Calculated properties

Q: What does r2SCAN+rVV10 give for La2YSb3 (No. 71)?
A: The absorption cross section per unit volume of a small sphere in water from 400 to 700 nm is 12 μm²/μm³ and the absorption cross section per unit volume of a small sphere in water from 700 to 1350 nm is 4.9 μm²/μm³.

Task: estimate the r2SCAN+rVV10 result for CaPtBr5 (C2/c).
Answer: absorption cross section per unit volume of a small sphere in water from 400 to 700 nm 18 μm²/μm³ and absorption cross section per unit volume of a small sphere in water from 700 to 1350 nm 12 μm²/μm³

Q: What does DFT-r2SCAN give for BaRh6Ge4 (No. 187)?
A: The absorption cross section per unit volume of a small sphere in water from 400 to 700 nm is 15 μm²/μm³ and the absorption cross section per unit volume of a small sphere in water from 700 to 1350 nm is 4.3 μm²/μm³.

Task: estimate the DFT-r2SCAN result for Hf2GaN (No. 166).
Answer: absorption cross section per unit volume of a small sphere in water from 400 to 700 nm 13 μm²/μm³ and absorption cross section per unit volume of a small sphere in water from 700 to 1350 nm 4.7 μm²/μm³

Q: What does DFT-r2SCAN give for HfZr2In3 (No. 65)?
A: The absorption cross section per unit volume of a small sphere in water from 400 to 700 nm is 14 μm²/μm³ and the absorption cross section per unit volume of a small sphere in water from 700 to 1350 nm is 6.8 μm²/μm³.

Task: estimate the DFT-r2SCAN result for Sc3Zr3RhTe2 (No. 189).
Answer: absorption cross section per unit volume of a small sphere in water from 400 to 700 nm 16 μm²/μm³ and absorption cross section per unit volume of a small sphere in water from 700 to 1350 nm 4.3 μm²/μm³

Q: What does DFT-r2SCAN give for Mg8Ir2In (No. 12)?
A: The absorption cross section per unit volume of a small sphere in water from 400 to 700 nm is 17 μm²/μm³ and the absorption cross section per unit volume of a small sphere in water from 700 to 1350 nm is 4.1 μm²/μm³.

Task: estimate the DFT-r2SCAN result for CrNi9In2 (No. 123).
Answer: absorption cross section per unit volume of a small sphere in water from 400 to 700 nm 16 μm²/μm³ and absorption cross section per unit volume of a small sphere in water from 700 to 1350 nm 2.8 μm²/μm³

Q: What does DFT-r2SCAN give for ZrTiSnC (No. 164)?
A: The absorption cross section per unit volume of a small sphere in water from 400 to 700 nm is 13 μm²/μm³ and the absorption cross section per unit volume of a small sphere in water from 700 to 1350 nm is 6.5 μm²/μm³.

Q: What does r2SCAN+rVV10 give for EuMn2O8 (No. 164)?
A: The absorption cross section per unit volume of a small sphere in water from 400 to 700 nm is 9.8 μm²/μm³ and the absorption cross section per unit volume of a small sphere in water from 700 to 1350 nm is 3.6 μm²/μm³.

Task: estimate the DFT-r2SCAN result for La2CuIn2 (No. 12).
Answer: absorption cross section per unit volume of a small sphere in water from 400 to 700 nm 20 μm²/μm³ and absorption cross section per unit volume of a small sphere in water from 700 to 1350 nm 6.3 μm²/μm³

Task: estimate the r2SCAN+rVV10 result for PaOBr2 (No. 160).
Answer: absorption cross section per unit volume of a small sphere in water from 400 to 700 nm 0.73 μm²/μm³ and absorption cross section per unit volume of a small sphere in water from 700 to 1350 nm 10 μm²/μm³

Q: What does DFT-r2SCAN give for Au5Ge2Sb2 (C2/m)?
A: The absorption cross section per unit volume of a small sphere in water from 400 to 700 nm is 16 μm²/μm³ and the absorption cross section per unit volume of a small sphere in water from 700 to 1350 nm is 4.0 μm²/μm³.

Task: estimate the DFT-r2SCAN result for Ni2IrZnB (P4/mmm).
Answer: absorption cross section per unit volume of a small sphere in water from 400 to 700 nm 19 μm²/μm³ and absorption cross section per unit volume of a small sphere in water from 700 to 1350 nm 3.7 μm²/μm³

Task: estimate the r2SCAN+rVV10 result for La4RhPS2 (No. 10).
Answer: absorption cross section per unit volume of a small sphere in water from 400 to 700 nm 12 μm²/μm³ and absorption cross section per unit volume of a small sphere in water from 700 to 1350 nm 9.4 μm²/μm³

Q: What does DFT-r2SCAN give for Fe6CoIr (No. 123)?
A: The absorption cross section per unit volume of a small sphere in water from 400 to 700 nm is 15 μm²/μm³ and the absorption cross section per unit volume of a small sphere in water from 700 to 1350 nm is 4.7 μm²/μm³.